Computed values

O1 Zn1, magnesium-vacancy pair (Mg_Zn–V_Zn), charge +1, spin 3/2, about Cs symmetry, nucleus: Zn with 4 O at 1.94 to 2.01 Å, 2.01 Å from the atom with the most spin, mean of 2 alike by HSE06 (remark: the isotropic part lacks core polarization) → isotropic ⁶⁷Zn hyperfine coupling a -6.39 MHz, axial ⁶⁷Zn hyperfine coupling b (A∥ = a + 2b) 0.77 MHz
Ga1 In1 O4 Zn1 (space group P2/m, no. 10), magnesium-vacancy pair (Mg_Zn–V_Zn), Ga and Zn ordered in rows, charge -1, spin 1/2, about C1 symmetry, nucleus: Zn with 4 O at 1.97 to 1.99 Å, 1.99 Å from the atom with the most spin by PBEsol on HSE06 geometries (remark: this charge is never the stable one; the isotropic part lacks core polarization) → isotropic ⁶⁷Zn hyperfine coupling a -14.2 MHz, axial ⁶⁷Zn hyperfine coupling b (A∥ = a + 2b) -1.66 MHz